SiO₂(101) (α-cristobalite, 4.9 single silanols/nm²), band of the symmetric C-H stretch of CH3 bonded to O (one mode per cell) at the reacting site after the step O-H* + Hf(MeCp)2Me(OMe) → O-Hf(MeCp)2(OMe)* + CH4, computational cell 1.6 nm² in area; DFT (PBEsol) (remark: not checked against measurements; the product may have lower forms; rough, from few k-points); IR intensity per cell summed over both in-plane directions 26 km/mol
clean Si(001)-2×1, band of the bend of SiH bonded to three Si (2 modes per cell) at the reacting site after the step SiHCl3(g) → SiCl3* + H* (at the two atoms of one dimer (bare Si and bare Si)), 2.4 nm² cell; DFT (PBEsol) (remark: not checked against measurements; the product may have lower forms; rough, from few k-points); IR intensity per cell summed over both in-plane directions 470 km/mol
β-Si₃N₄(0001) surface terminated with 6.0 NH₂ and 6.0 NH per nm², band of the scissor of NH2 bonded to Si (4 modes per cell) at the reacting site after the step Mo(CO)6 → Mo(CO)5* + CO, computational cell 1.5 nm² in area; rev-vdW-DF2 (remark: not checked against measurements; the product may have lower forms); infrared intensity I⊥ (per cell, field perpendicular to the surface plane) 73 km/mol